Computed values

| formula | space group | method | remark | energy of mixing from PtSiS and PtSnS in the Pca21 structure [meV/atom] |
|---|---|---|---|---|
| triclinic Pt$_4$Sn$_3$SiS$_4$ | P1 | hybrid DFT (HSE06) | doubtful: it includes the strain energy of another functional's geometry | 33.96 |